DFT results

CuAu-ordered GaAlAs₂ (space group P-4m2), tin substitutional on arsenic (SnAs), atomically ordered alloy | HSE06 hybrid DFT | nearest-neighbor Sn-Al distance (charge state 0): 2.57 Å | off-centre displacement of the Sn atom at charge 0: 0.08 Å